Calculated properties

* NaMnAs (space group P4/nmm): r2SCAN+rVV10 mass density 4.20 g/cm3, energy above the convex hull of competing phases -168 meV per atom, cohesive energy 3.22 eV per atom [experiment: density 4.09 g/cm³ (Cu2Sb type, measured density)]
* wurtzite GaN (space group P6₃mc): r2SCAN+rVV10 mass density 6.15 g/cm3, energy above the convex hull of competing phases -690 meV per atom, cohesive energy 4.63 eV per atom [experiment: density 6.09 g/cm³ (298 K), cohesive energy 4.48 eV per atom (printed per chemical bond, four bonds per atom pair)]
* YRhTiO₅ (space group P2₁): r²SCAN mass density 5.74 g/cm3, energy above the convex hull of competing phases 202 meV per atom, cohesive energy 6.15 eV per atom
* Y₄InN₅ (space group R-3m): r²SCAN mass density 6.31 g/cm3, energy above the convex hull of competing phases 33 meV per atom, cohesive energy 5.84 eV per atom
* GaSn₄Sb (space group P6₃mc): r2SCAN+rVV10 mass density 5.62 g/cm3, energy above the convex hull of competing phases 52 meV per atom, cohesive energy 3.30 eV per atom, N(EF) 0.03 per eV per atom
* Ti₂C (space group P-3m1): optB86b-vdW mass density 4.56 g/cm3, energy above the convex hull of competing phases 60 meV per atom, N(EF) 0.61 per eV per atom
* Sc₂Fe₃Ru (space group P6₃/mmc): r²SCAN mass density 6.56 g/cm3, energy above the convex hull of competing phases 21 meV per atom, cohesive energy 4.98 eV per atom, N(EF) 0.44 per eV per atom
* Ca₂Au₂O₃ (space group Cmme): r²SCAN mass density 7.59 g/cm3, energy above the convex hull of competing phases 102 meV per atom, cohesive energy 4.63 eV per atom
* HfV₂O₅ (space group P2₁/c): r2SCAN+U+rVV10 mass density 6.85 g/cm3, energy above the convex hull of competing phases 32 meV per atom
* Al9P (space group Pm): r²SCAN mass density 2.58 g/cm3, energy above the convex hull of competing phases 144 meV per atom, cohesive energy 3.58 eV per atom, N(EF) 0.28 per eV per atom
* La4CoFeTi2Ge2N6 (space group P-4m2): PBEsol mass density 6.80 g/cm3, energy above the convex hull of competing phases -34 meV per atom, N(EF) 0.22 per eV per atom
* MgHg3O4 (space group Pmc21): r2SCAN+rVV10 mass density 9.74 g/cm3, energy above the convex hull of competing phases 52 meV per atom, cohesive energy 2.97 eV per atom
* Rh₄AsTe₃ (space group Pmm2): r²SCAN mass density 9.48 g/cm3, energy above the convex hull of competing phases 127 meV per atom, cohesive energy 4.28 eV per atom, N(EF) 0.49 per eV per atom
* BaFe₂O₃ (space group I4₁/amd): r²SCAN mass density 5.36 g/cm3, energy above the convex hull of competing phases 229 meV per atom, cohesive energy 5.11 eV per atom
* MnCoGa (space group Pnma): r²SCAN mass density 7.92 g/cm3, energy above the convex hull of competing phases 29 meV per atom, cohesive energy 3.82 eV per atom, N(EF) 0.53 per eV per atom
* AuP (space group Imma): r2SCAN+rVV10 mass density 9.08 g/cm3, cohesive energy 3.78 eV per atom
* BiIrO₃ (space group Cmcm): r2SCAN+rVV10 mass density 12.20 g/cm3, energy above the convex hull of competing phases 93 meV per atom, cohesive energy 4.77 eV per atom
* MgAu₂GeS₄ (space group P-42c): r²SCAN mass density 4.35 g/cm3, cohesive energy 3.58 eV per atom
* CoSnO₄ (space group Pbcn): r2SCAN+U mass density 6.23 g/cm3, energy above the convex hull of competing phases 101 meV per atom
* SrTaCu2As3 (space group P1): r²SCAN mass density 6.54 g/cm3, energy above the convex hull of competing phases 74 meV per atom, cohesive energy 4.30 eV per atom
* PtVSbS₆ (space group C2/m): r2SCAN+rVV10 mass density 4.97 g/cm3, energy above the convex hull of competing phases 99 meV per atom, cohesive energy 4.09 eV per atom, N(EF) 0.30 per eV per atom
* ScWGe₂ (space group I4/mmm): r²SCAN mass density 9.42 g/cm3, energy above the convex hull of competing phases 406 meV per atom, cohesive energy 4.98 eV per atom, N(EF) 0.44 per eV per atom
* NbV₂In (space group Fm-3m): r²SCAN mass density 7.59 g/cm3, cohesive energy 4.69 eV per atom
* Ti₂V₃H (space group I-4m2): r²SCAN mass density 5.26 g/cm3, energy above the convex hull of competing phases 55 meV per atom, cohesive energy 4.38 eV per atom, N(EF) 1.01 per eV per atom
* AuNbSbTe₄ (space group Cmc2₁): r2SCAN+rVV10 mass density 7.30 g/cm3, energy above the convex hull of competing phases 80 meV per atom, cohesive energy 3.57 eV per atom, N(EF) 0.21 per eV per atom
* CSb₇ (space group P321): r2SCAN+rVV10 mass density 6.33 g/cm3, energy above the convex hull of competing phases 10 meV per atom, cohesive energy 3.40 eV per atom, N(EF) 0.06 per eV per atom
* In₃C₂ (space group P-1): r²SCAN mass density 5.99 g/cm3, cohesive energy 4.47 eV per atom, N(EF) 0.26 per eV per atom
* Ti₄Mo (space group Fmmm): r²SCAN mass density 5.62 g/cm3, cohesive energy 4.84 eV per atom, N(EF) 1.205 per eV per atom
* IrSiTe (space group P2/m), no spin: r2SCAN+rVV10 mass density 9.55 g/cm3, cohesive energy 5.42 eV per atom, N(EF) 0.342 per eV per atom
* Ba2V2Se5 (space group P-1): r²SCAN mass density 5.13 g/cm3, energy above the convex hull of competing phases 56 meV per atom, cohesive energy 4.46 eV per atom, N(EF) 0.26 per eV per atom
* YTi₃N₅ (space group Cmcm): r²SCAN mass density 5.23 g/cm3, energy above the convex hull of competing phases 19 meV per atom, cohesive energy 6.45 eV per atom, N(EF) 0.02 per eV per atom
* Li2Nb3O3 (space group I4/mmm): r²SCAN mass density 6.12 g/cm3, energy above the convex hull of competing phases 365 meV per atom, cohesive energy 5.49 eV per atom, N(EF) 0.54 per eV per atom